formula & symmetry & method & volume [Å³/atom] \\
\hline
AcKSe$_{2}$ & R$\bar{3}$m, #166 & DFT (r2SCAN) & 35 \\